Calculated properties

At the LAK on r2SCAN geometries level, an O atom (neighbours Zn at 1.95 Å (which has 4 O), Zn at 2.00 Å (4 O), Ga at 2.04 Å (4 O), Zn at 2.05 Å (4 O); 2.57 Å from the defect) at interstitial H (charge -1; as H on metal; nearest metals Ga at 1.7 Å, Zn at 1.7 Å, Ga at 2.6 Å, Zn at 2.9 Å and Zn at 3.3 Å) in amorphous gallium-zinc oxide (1:2 Ga:Zn) (remark: such values missed their lab check; a learned potential made the glass; usually not the lowest form at this charge) shows a C_Q (e²qQ/h) of ¹⁷O of 2.81 MHz and a quadrupolar asymmetry parameter ηQ of 0.35. According to r²SCAN, an O atom (bonded to 2 In and 2 Zn; 2.45 Å from the defect) at an O vacancy holding one H (charge -1; as H on metal; the missing O was bonded to 4 In; nearest metals In at 2.0 Å, In at 2.0 Å, In at 2.5 Å, In at 2.5 Å and Zn at 3.4 Å) in amorphous oxide with a metal composition of In:Ga:Zn = 10:1:1 (remark: such values missed their lab check; a learned potential made the glass; it may ionize in a larger cell; metals trap two of the electrons, and in HSE06 such forms are almost never as stable as charge +1) has a C_Q (e²qQ/h) of ¹⁷O of -2.16 MHz and a quadrupolar asymmetry parameter ηQ of 0.47. At the HSE06 on r2SCAN geometries level, an O atom (bonded to 1 In, 2 Ga and 1 Zn; 2.67 Å from the defect) at interstitial H (charge -1; as H on metal; nearest metals Ga at 1.6 Å, Zn at 2.1 Å, In at 2.8 Å, Zn at 3.0 Å and Zn at 3.2 Å) in amorphous oxide with a metal composition of In:Ga:Zn = 1:2:1 (remark: such values missed their lab check; a learned potential made the glass; usually not the lowest form at this charge) shows a C_Q (e²qQ/h) of ¹⁷O of 3.27 MHz. At the r²SCAN level, an O atom (bonded to 1 In and 2 Ga; 2.89 Å from the defect) at an O vacancy (charge +2; the missing O was bonded to 4 In; nearest metals In at 2.3 Å, In at 2.4 Å, In at 2.6 Å, In at 2.7 Å and Ga at 3.3 Å) in amorphous In-Ga-Zn oxide (In:Ga:Zn = 3:2:1) (remark: such values missed their lab check; a learned potential made the glass; the structure isn't a minimum in HSE06) shows a C_Q (e²qQ/h) of ¹⁷O of 5.70 MHz and a quadrupolar asymmetry parameter ηQ of 0.63. At the HSE06 on r2SCAN geometries level, an O atom (neighbours Zn at 1.91 Å (which has 4 O), Zn at 1.93 Å (4 O), Zn at 1.96 Å (4 O); 3.11 Å from the defect) at an O vacancy (charge +2; the missing O was bonded to 2 In and 2 Zn; nearest metals Zn at 1.8 Å, In at 2.6 Å, Zn at 2.6 Å, In at 2.7 Å and In at 3.4 Å) in amorphous In-Ga-Zn oxide (In:Ga:Zn = 2:1:3) (remark: such values missed their lab check; a learned potential made the glass; includes a lasting rearrangement of the glass) shows a C_Q (e²qQ/h) of ¹⁷O of 2.30 MHz and a quadrupolar asymmetry parameter ηQ of 0.41. At the r²SCAN level, an O atom (bonded to 4 In; to 3 In and 1 Ga without the defect; 1.98 Å from the defect) at an O vacancy holding one H (charge +1; as H on metal; the missing O was bonded to 4 In; nearest metals In at 2.0 Å, In at 2.3 Å, In at 2.4 Å, In at 2.5 Å and In at 3.3 Å) in amorphous In-Ga oxide (In:Ga = 2:1) (remark: such values missed their lab check; a learned potential made the glass; includes a lasting rearrangement of the glass) shows a C_Q (e²qQ/h) of ¹⁷O of 3.08 MHz and a quadrupolar asymmetry parameter ηQ of 0.61. At the r²SCAN level, an O atom (bonded to 2 In and 1 Zn; 2.89 Å from the defect) at an O vacancy (charge 0; the missing O was bonded to 1 In, 1 Ga and 1 Zn; nearest metals Ga at 1.6 Å, In at 1.6 Å, Zn at 2.0 Å, In at 3.3 Å and Zn at 3.4 Å) in amorphous In-Ga-Zn oxide (In:Ga:Zn = 2:1:2) (remark: such values missed their lab check; a learned potential made the glass) shows a C_Q (e²qQ/h) of ¹⁷O of 5.56 MHz and a quadrupolar asymmetry parameter ηQ of 0.51. According to r²SCAN, an O atom (bonded to 4 In; to 3 In without the defect; 3.02 Å from the defect) at interstitial H (charge -1; as a hydroxyl; nearest metals In at 2.6 Å, In at 2.7 Å, In at 2.8 Å, In at 2.8 Å and In at 2.9 Å) in non-crystalline In2O3 (remark: such values missed their lab check; a learned potential made the glass; metals trap two of the electrons, and in HSE06 such forms are almost never as stable as charge +1; includes a lasting rearrangement of the glass) has a C_Q (e²qQ/h) of ¹⁷O of 1.25 MHz and a quadrupolar asymmetry parameter ηQ of 0.75. According to r2SCAN with semicore states, an O atom (bonded to 1 Ga and 2 Zn at 1.84 to 2.07 Å) in amorphous gallium-zinc oxide (1:1 Ga:Zn) (defect-free, quenched sample 7) (remark: such values missed their lab check; a learned potential made the glass) has a C_Q (e²qQ/h) of ¹⁷O of 4.17 MHz. At the LAK on r2SCAN geometries level, an O atom (bonded to 2 Ga; 3.24 Å from the defect) at interstitial H (charge -1; as a hydroxyl; nearest metals Ga at 2.4 Å, In at 2.6 Å, Ga at 2.7 Å, Ga at 2.8 Å and Ga at 3.1 Å) in amorphous indium-gallium oxide (1:2 In:Ga) (remark: such values missed their lab check; a learned potential made the glass; metals trap two of the electrons, and in HSE06 such forms are almost never as stable as charge +1; includes a lasting rearrangement of the glass) shows a C_Q (e²qQ/h) of ¹⁷O of -5.64 MHz. According to LAK on r2SCAN geometries, an O atom (bonded to 4 Zn at 1.89 to 2.10 Å) in amorphous gallium-zinc oxide (1:5 Ga:Zn) (defect-free, quenched sample 4) (remark: such values missed their lab check; a learned potential made the glass) has a C_Q (e²qQ/h) of ¹⁷O of -2.67 MHz. According to LAK on r2SCAN geometries, an O atom (bonded to 1 In and 3 Zn; 2.70 Å from the defect) at an O vacancy (charge 0; the missing O was bonded to 1 Ga and 3 Zn; nearest metals Zn at 1.5 Å, Ga at 2.2 Å, Zn at 2.4 Å, Zn at 2.6 Å and Ga at 3.1 Å) in amorphous In-Ga-Zn oxide (In:Ga:Zn = 1:3:6) (remark: such values missed their lab check; a learned potential made the glass; it may ionize in a larger cell) has a C_Q (e²qQ/h) of ¹⁷O of -4.25 MHz. At the HSE06 on r2SCAN geometries level, an O atom (bonded to 4 In; 3.57 Å from the defect) at an O vacancy (charge 0; the missing O was bonded to 4 In; nearest metals In at 1.8 Å, In at 1.9 Å, In at 2.3 Å, In at 2.8 Å and Zn at 3.8 Å) in amorphous oxide with a metal composition of In:Ga:Zn = 3:1:1 (remark: such values missed their lab check; a learned potential made the glass; the structure isn't a minimum in HSE06; includes a lasting rearrangement of the glass) shows a C_Q (e²qQ/h) of ¹⁷O of 2.46 MHz. According to r²SCAN, an O atom (bonded to 2 In and 1 Ga; to 3 In and 1 Ga without the defect; 2.88 Å from the defect) at an O vacancy holding one H (charge -1; as H on metal; the missing O was bonded to 1 In and 2 Ga; nearest metals Ga at 1.7 Å, In at 2.0 Å, Ga at 3.0 Å, Ga at 3.5 Å and Ga at 3.5 Å) in amorphous In-Ga oxide (In:Ga = 1:1) (remark: such values missed their lab check; a learned potential made the glass; it may ionize in a larger cell; metals trap two of the electrons, and in HSE06 such forms are almost never as stable as charge +1; includes a lasting rearrangement of the glass) has a C_Q (e²qQ/h) of ¹⁷O of 2.83 MHz and a quadrupolar asymmetry parameter ηQ of 0.14. At the LAK on r2SCAN geometries level, an O atom (bonded to 2 In and 2 Zn; 3.39 Å from the defect) at interstitial H (charge -1; as a hydroxyl; nearest metals Zn at 2.4 Å, Zn at 2.4 Å, Zn at 2.4 Å, Ga at 2.6 Å and In at 2.7 Å) in amorphous oxide with a metal composition of In:Ga:Zn = 5:1:6 (remark: such values missed their lab check; a learned potential made the glass; it may ionize in a larger cell; metals trap two of the electrons, and in HSE06 such forms are almost never as stable as charge +1; includes a lasting rearrangement of the glass) shows a C_Q (e²qQ/h) of ¹⁷O of -2.17 MHz. According to HSE06 on r2SCAN geometries, an O atom (bonded to 3 Ga; 2.57 Å from the defect) at an O vacancy holding one H (charge +1; as H on metal; the missing O was bonded to 1 In, 2 Ga and 1 Zn; nearest metals Ga at 2.0 Å, Zn at 2.1 Å, In at 2.3 Å, Ga at 2.4 Å and Ga at 3.4 Å) in amorphous oxide with a metal composition of In:Ga:Zn = 2:3:1 (remark: such values missed their lab check; a learned potential made the glass; includes a lasting rearrangement of the glass) has a C_Q (e²qQ/h) of ¹⁷O of 6.15 MHz. At the LAK on r2SCAN geometries level, an O atom (bonded to 2 Ga and 1 Zn at 1.83 to 1.97 Å) (the lower in coupling of 2 such) in amorphous Ga-Zn oxide (Ga:Zn = 2:1) (defect-free, quenched sample 4) (remark: such values missed their lab check; a learned potential made the glass) shows a C_Q (e²qQ/h) of ¹⁷O of 4.34 MHz. According to LAK on r2SCAN geometries, an O atom (bonded to 2 In and 2 Ga at 1.91 to 2.23 Å) in amorphous In-Ga oxide (In:Ga = 1:5) (defect-free, quenched sample 3) (remark: such values missed their lab check; a learned potential made the glass) has a C_Q (e²qQ/h) of ¹⁷O of -2.86 MHz. At the r2SCAN with semicore states level, an O atom (bonded to 4 Zn at 1.89 to 2.03 Å) in amorphous indium-zinc oxide (2:1 In:Zn) (defect-free, quenched sample 6) (remark: such values missed their lab check; a learned potential made the glass) shows a C_Q (e²qQ/h) of ¹⁷O of 3.23 MHz. At the r2SCAN with semicore states level, an O atom (bonded to 3 Ga and 1 Zn at 1.85 to 2.45 Å) in amorphous gallium-zinc oxide (5:1 Ga:Zn) (defect-free, quenched sample 3) (remark: such values missed their lab check; a learned potential made the glass) shows a C_Q (e²qQ/h) of ¹⁷O of 3.96 MHz. At the LAK on r2SCAN geometries level, an O atom (bonded to 2 In and 1 Ga at 1.90 to 2.14 Å) in amorphous InGaZnO4 (cooled at 3 K/ps) (defect-free, quenched sample 6) (remark: such values missed their lab check; a learned potential made the glass) shows a C_Q (e²qQ/h) of ¹⁷O of 3.40 MHz. According to HSE06 on r2SCAN geometries, an O atom (bonded to 1 In and 3 Zn; 2.50 Å from the defect) at an O vacancy (charge 0; the missing O was bonded to 5 Zn; nearest metals Zn at 1.7 Å, Zn at 1.8 Å, Zn at 2.0 Å, Zn at 2.1 Å and Zn at 2.5 Å) in amorphous In-Zn oxide (In:Zn = 1:2) (remark: such values missed their lab check; a learned potential made the glass; it may ionize in a larger cell) has a C_Q (e²qQ/h) of ¹⁷O of 1.81 MHz. At the LAK on r2SCAN geometries level, an O atom (bonded to 3 In and 1 Zn; 3.93 Å from the defect) at interstitial H (charge -1; as H on metal; nearest metals In at 1.9 Å, In at 2.0 Å, In at 2.9 Å, Zn at 3.1 Å and Zn at 3.4 Å) in amorphous indium-zinc oxide (5:1 In:Zn) (remark: such values missed their lab check; a learned potential made the glass; usually not the lowest form at this charge) shows a C_Q (e²qQ/h) of ¹⁷O of -2.32 MHz. According to r2SCAN with semicore states, an O atom (bonded to 3 Ga at 1.83 to 2.16 Å) in non-crystalline Ga2O3 (defect-free, quenched sample 6) (remark: such values missed their lab check; a learned potential made the glass) has a C_Q (e²qQ/h) of ¹⁷O of 4.48 MHz. At the r²SCAN level, an O atom (bonded to 3 Ga; 2.80 Å from the defect) at an O vacancy (charge 0; the missing O was bonded to 1 In and 2 Ga; nearest metals Ga at 1.3 Å, In at 1.9 Å, Ga at 2.0 Å, Zn at 3.3 Å and Ga at 3.4 Å) in amorphous oxide with a metal composition of In:Ga:Zn = 1:4:1 (remark: such values missed their lab check; a learned potential made the glass) shows a C_Q (e²qQ/h) of ¹⁷O of 4.90 MHz and a quadrupolar asymmetry parameter ηQ of 0.72. At the HSE06 on r2SCAN geometries level, an O atom (bonded to 3 In and 1 Zn; 3.66 Å from the defect) at interstitial H (charge +1; as a hydroxyl; nearest metals In at 2.5 Å, Ga at 2.5 Å, In at 2.6 Å, In at 2.7 Å and Zn at 2.8 Å) in amorphous oxide with a metal composition of In:Ga:Zn = 3:1:2 (remark: such values missed their lab check; a learned potential made the glass; the sign means little, as η is near 1) shows a C_Q (e²qQ/h) of ¹⁷O of -2.18 MHz. According to HSE06 on r2SCAN geometries, an O atom (bonded to 4 In; 2.67 Å from the defect) (the lower in coupling of 2 such) at an O vacancy holding two H (charge 0; as two H on metals; the missing O was bonded to 3 In and 1 Ga; nearest metals In at 2.1 Å, Ga at 2.2 Å, In at 2.3 Å, In at 2.4 Å and In at 3.3 Å) in amorphous In-Ga oxide (In:Ga = 3:1) (remark: such values missed their lab check; a learned potential made the glass) has a C_Q (e²qQ/h) of ¹⁷O of 2.26 MHz. According to LAK on r2SCAN geometries, an O atom (bonded to 1 In and 3 Zn at 1.92 to 2.30 Å) in amorphous In-Ga-Zn oxide (In:Ga:Zn = 1:1:4) (defect-free, quenched sample 5) (remark: such values missed their lab check; a learned potential made the glass) has a C_Q (e²qQ/h) of ¹⁷O of -1.86 MHz. At the LAK on r2SCAN geometries level, an O atom (bonded to 1 Ga and 2 Zn at 1.82 to 1.89 Å) (the higher in coupling of 2 such) in amorphous In-Ga-Zn oxide (In:Ga:Zn = 1:1:2) (defect-free, quenched sample 7) (remark: such values missed their lab check; a learned potential made the glass) shows a C_Q (e²qQ/h) of ¹⁷O of 5.22 MHz. At the r2SCAN with semicore states level, an O atom (bonded to 3 In and 1 Zn at 1.95 to 2.25 Å) in amorphous oxide with a metal composition of In:Ga:Zn = 4:1:1 (defect-free, quenched sample 5) (remark: such values missed their lab check; a learned potential made the glass) shows a C_Q (e²qQ/h) of ¹⁷O of 4.54 MHz.